Simulation summary

At the DFT-PBEsol level, ordered Ge1.5Si1.5C [Pm, monoclinic] (+1.5% biaxial strain in the (001) plane) shows a density of states within about 0.2 eV of the Fermi level of 0.196 states/eV per atom, an energy relative to the unstrained cell of 3.668 meV/atom and a mean in-plane stress, positive in tension of 2.617 GPa.
As measured, Ni0.8Mo0.2 (alloy, Fm-3m) has a Young's modulus of 189 GPa (film, electrodeposited, 29 wt% Mo, about 6 nm grains, nanoindentation). At the DFT (r2SCAN) level, MoNi4 [R-3m, rhombohedral] shows a density of states within about 0.2 eV of the Fermi level of 1.257 states/eV per atom, a spin polarisation near the Fermi level of -56.72 %, a shear modulus (Hill average) of 72.52 GPa, a Young's modulus (Hill average) of 195.5 GPa, an elastic constant C11 of 324.0 GPa and an elastic constant C12 of 198.1 GPa.
At the PBEsol+SOC level, MoPt3Cu2 [P4/mmm, tetragonal] (+1% biaxial strain in the (001) plane, other dimensions held) shows a density of states within about 0.2 eV of the Fermi level of 0.685 states/eV per atom.
At the r2SCAN-L level, Nb2Mo3 [R-3m, rhombohedral] shows a density of states within about 0.2 eV of the Fermi level of 0.565 states/eV per atom.
According to optPBE-vdW, MnFePt2Ni4 [Pmm2, orthorhombic] has a density of states within about 0.2 eV of the Fermi level of 0.818 states/eV per atom, a spin polarisation near the Fermi level of -26.92 % and a largest spin moment on one atom of 3.435 μB.
According to optB86b-vdW, Pd4CuIn [C2/m, monoclinic] has a density of states within about 0.2 eV of the Fermi level of 0.440 states/eV per atom.
According to AM05, UCuP2 [P4/nmm, tetragonal] has a density of states within about 0.2 eV of the Fermi level of 1.465 states/eV per atom, a spin polarisation near the Fermi level of 74.78 % and a largest spin moment on one atom of 1.789 μB.
According to SOGGA, BaCu2P2 [I4/mmm, tetragonal] has a density of states within about 0.2 eV of the Fermi level of 0.470 states/eV per atom.
At the DFT-PBEsol level, Fe6O [P-31m] shows a density of states within about 0.2 eV of the Fermi level of 1.143 states/eV per atom, a spin polarisation near the Fermi level of -16.25 % and a largest spin moment on one atom of 2.294 μB.
According to DFT (r2SCAN), La2Ru2SnSi [P4mm, tetragonal] has a density of states within about 0.2 eV of the Fermi level of 0.817 states/eV per atom.
At the HSE12 level, CdPdPtGe2 [I-4m2, tetragonal] shows a density of states within about 0.2 eV of the Fermi level of 0.268 states/eV per atom.
At the LAK level, V3PbC [Cmcm] (at 4 GPa) shows a density of states within about 0.2 eV of the Fermi level of 0.568 states/eV per atom.
At the DFT (r2SCAN) level, beta-Zr [Im-3m] shows a density of states within about 0.2 eV of the Fermi level of 1.774 states/eV per atom and a mean Fermi velocity of 4.104 10⁵ m/s.
According to hybrid DFT (HSE06), IrNiCuAl2 [P3m1, trigonal] (at 3 GPa) has a density of states within about 0.2 eV of the Fermi level of 0.332 states/eV per atom.
At the hybrid DFT (HSE06) level, delta-Pd2Al3 (+2% uniaxial strain along [1-100]) shows a density of states within about 0.2 eV of the Fermi level of 0.201 states/eV per atom.
According to DFT (LDA), InGa3As2Bi2 [Pmm2, orthorhombic] has a density of states within about 0.2 eV of the Fermi level of 0.069 states/eV per atom.